Pb3As2O8 (C2, #5) by SevenNet-0 (machine-learned potential) => energy of formation -1.35 eV/atom; vs experiment: Pb3As2O8 (phase not stated): formation enthalpy -1780.2 kJ/mol (single crystal, 298.15 K)
pyrite-type copper disulfide, S-site Se, 1 in 16 by DFT (LDA) => substitution energy 0.40 eV
ordered W0.5Mo0.5SeTe (P3m1, #156), neutral antisite W on the Mo sublattice, 24-atom cell, from the pure elements by rev-vdW-DF2 => defect formation energy 0.50 eV
(11-20)-oriented CoNiSi4 surface (R-3m, #166), 7.6 Å film by DFT-PBEsol (remark: doubtful: it includes the strain energy of another functional's geometry) => surface energy 1.80 J/m2
(100)-oriented ordered Ge0.25Si0.75O2 surface (Cmmm, #65), 9.1 Å film by DFT-PBEsol => electron affinity 4.90 eV
perovskite Ti3AlC, neutral vacancy on the C sublattice, 35-atom cell by DFT-PBEsol => mean outward shift of the defect site's first shell of neighbours -0.055 Å, largest shift of a host atom 0.056 Å
α-quartz GeO2 (P3221), (0001) surface, 9.6 Å film by DFT (r2SCAN) => electron affinity 4.80 eV
zinc(II) oxide (I4/mmm, #139), neutral vacancy on the O sublattice, under -0.8% of biaxial strain in the (001) plane, 32-atom cell, Zn-rich by PET-OMat-S (machine-learned potential) => defect formation energy 1.43 eV